Calculated properties

Crystal  Space group  Functional  Density of states within about 0.2 eV of the Fermi level [states/eV per atom]  Spin polarisation near the Fermi level [%]  Shear modulus (Hill average) [GPa]  Young's modulus (Hill average) [GPa]  Elastic constant C11 [GPa]  Elastic constant C12 [GPa]
Fe4NbSc  F-43m  HSE  0.291  78.73  79.77  199.0  232.5  80.48